First-principles data

TiRu4Ge3(100) [I4/mmm, tetragonal], t_film = 10.6 Å | r2SCAN+SOC (remark: doubtful: it includes the strain energy of another functional's geometry) | surface energy per unit area: 1.6 J/m²
Ag3Al(100) [C2/m, monoclinic], t_film = 8.0 Å | r²SCAN (remark: doubtful: the cells may differ in a second way, such as a distortion that only some of them made, so their differences needn't come from the stated change) | surface energy per unit area: 1.1 J/m²
V6Ga2C(101) [I4/mmm, tetragonal], t_film = 17.6 Å | LDA (remark: doubtful: it includes the strain energy of another functional's geometry) | surface energy per unit area: 2.8 J/m²
LaPtGe2(001) [Cmcm, orthorhombic], t_film = 11.0 Å | r2SCAN+SOC (remark: doubtful: it includes the strain energy of another functional's geometry) | surface energy per unit area: 1.0 J/m²